Computed values

* Ti2NbVO8 in No. 1: DFT (PBE) (remark: doubtful: it includes the strain energy of another functional's geometry) mixing enthalpy with respect to Pc TiVO4 and Pc TiNbO4 -27.67 meV atom⁻¹